First-principles data

| formula | space group | functional | result |
|---|---|---|---|
| tetragonal Tc2Sc | I4/mmm | DFT-r2SCAN | volume 16.0 Å³ per atom |
| trigonal Mg2HoS3 | P-3m1 | r2SCAN+rVV10 | formation energy -1.83 eV per atom |
| monoclinic ordered Hf2Ni2GaSb0.5As0.5 | Pm | DFT-r2SCAN | formation energy -0.66 eV per atom |
| triclinic CsSbTe2Se2 | P-1 | r2SCAN+rVV10 | density 5.02 g/cm³; energy above competing phases 57 meV/atom; cohesive energy 2.82 eV/atom |
| TaNbMoB6 | P-6m2 | DFT-r2SCAN | formation energy -0.58 eV per atom |
| tetragonal ZnMg2Li3As3 | I-4m2 | DFT-r2SCAN | formation energy -0.76 eV per atom |
| cubic Ag3Y3Sb4 | I-43d | r2SCAN+rVV10 | magnetic moment 0.00 μB per atom |
| Cr3Te4 | C2/m | DFT-PBEsol | mean spin polarisation of a current that phonons alone scatter 13 %; largest spin polarisation along any direction of a current that phonons alone scatter 63 %; size of the mean spin polarisation of a current that phonons alone scatter 13 %; phonon-limited resistivity at 300 K along the best direction 36.74 μΩ cm |